Crystal	Symmetry	Case	Method	Remark	Result
CaLaIrCu	Amm2	-	HSE06 hybrid DFT	-	mean atomic volume 24 Å^3/atom
orthorhombic Li2SiSe3	Imm2	lattice fixed to that of Li2GeSe3	SevenNet-0 (machine-learned potential)	without LO-TO splitting	ω_max(Γ) 441 cm⁻¹
cubic AuIn2	Fm-3m	under uniaxial strain of +0.75% in the [110] direction	CHGNet 0.3.0 (machine-learned potential)	without LO-TO splitting	ω_max(Γ) 67 cm⁻¹
rhombohedral GeBi2Se4	R-3m	-	rVV10	-	second-order elastic constant C13 25.85 GPa; second-order elastic constant C33 50.47 GPa; second-order elastic constant C44 26.62 GPa; isotropic Poisson ratio (VRH) 0.248
tetragonal strontium selenate	I4_1/a	-	HSE06 hybrid DFT	-	calculated energy band gap 5.9 eV
tetragonal Au2Ni2AsP	P4mm	-	DFT (PBEsol)	-	mean atomic volume 15 Å^3/atom
monoclinic PtTa2S4Se2	C2/m	-	rVV10	-	incompressibility 46 GPa
monoclinic Ta4Al3GaB4	Cm	-	DFT (PBEsol)	doubtful: it relaxed to a cell whose proportions differ from the given one's by over 8%	electronic density of states near the Fermi level (within about 0.4 eV) 0.357 states/eV per atom; Voigt–Reuss–Hill shear modulus 128.6 GPa; Young's modulus (Voigt–Reuss–Hill average) 318.4 GPa; highest Γ-point phonon frequency of the simulation cell 799.6 cm⁻¹; E_mix (ref. TaAlB and TaGaB, both Cmcm) -1.096 meV per atom; isotropic Poisson ratio (VRH) 0.238
InGaAl6N8	P3m1	-	GW (G0W0 from r2SCAN)	-	calculated energy band gap 2.6 eV
hexagonal Ti4CuGaC2	P-6m2	-	DFT (PBEsol)	-	min. optical phonon freq. at Γ (imag. as negative) 63.98 cm⁻¹
tetragonal CoCu5	P4/mmm	lattice fixed to that of CoPt5	HSE06 hybrid DFT	-	calculated energy band gap 0.0 eV
orthorhombic NbRuIrCo	Pmmm	-	HSE06 hybrid DFT	-	electronic density of states near the Fermi level (within about 0.2 eV) 0.467 states/eV per atom; Fermi velocity averaged over the Fermi surface 5.956 10⁵ m/s; Voigt–Reuss–Hill shear modulus 178.4 GPa; Young's modulus (Voigt–Reuss–Hill average) 448.1 GPa; isotropic Poisson ratio (VRH) 0.256; polycrystalline longitudinal elastic wave velocity vl 6.310 km s⁻¹
orthorhombic ZrSn2	Cmcm	-	MACE-MPA-0 (machine-learned potential)	-	min. optical phonon freq. at Γ (imag. as negative) 73.69 cm⁻¹
rhombohedral MgZnAsI	R-3m	-	DFT-LDA	-	conduction-band effective mass 0.30 m_e
monoclinic Hf2ZrIr6Pt3	C2/m	-	r2SCAN meta-GGA	-	heat of formation -0.9 eV/atom
trigonal NaLi2InP2	P-3m1	-	DD-RSH-CAM	-	calculated energy band gap 1.1 eV
Ag2Rh3Zn	P4/mmm	-	r2SCAN meta-GGA	-	electronic density of states near the Fermi level (within about 0.2 eV) 1.106 states/eV per atom; DOS spin polarization near EF -51.07 %; largest local spin magnetic moment μ_spin 0.983 Bohr magnetons
Li2MgHgF6	R3	+2% uniaxial strain along [0001]	HSE06 hybrid DFT	-	calculated energy band gap 5.0 eV
cubic MgRhPdZn	F-43m	-	HSE06 hybrid DFT	-	incompressibility 139 GPa
monoclinic BaSiSe3	C2/m	-	HSE06 hybrid DFT	-	conduction-band effective mass 0.71 m_e
Ga2SbS	C2/m	-	r2SCAN meta-GGA	-	calculated energy band gap 0.0 eV
2H delafossite copper aluminum oxide	-	biaxial ε∥ = -0.8%, (10-10) plane	MACE-MPA-0 (machine-learned potential)	-	strain energy 1.756 meV per atom; half-trace of the in-plane stress tensor (compression negative) -3.476 GPa
Sc4Cu4O4SSe3	P4mm	-	DFT (PBEsol)	-	incompressibility 103 GPa
Cs2AgInCl6 double perovskite	Fm-3m	on the lattice of Cs2AgBiCl6	DFT (PBEsol)	doubtful	average ε∞ 3.737; n_avg (long-wavelength limit, mean over directions) 1.933